With r2SCAN with HSE06 band edges, we obtain for PdIn/BeTe (110) (remark: this method failed a lab check: a barrier's change between two contacts on one III–V crystal; this method failed a lab check: a barrier's change between two nitrides or other such compounds on Si or Ge) an electron barrier height of 1.94 eV and a hole barrier height of 0.464 eV. With r2SCAN+rVV10 with HSE06 band edges, we obtain for Pm-3m ScPd3(100) on Fm-3m NaI(100) (remark: this method failed a lab check: a barrier's change between two metals on one substrate) an electron barrier height of 1.64 eV and a hole barrier height of 2.83 eV.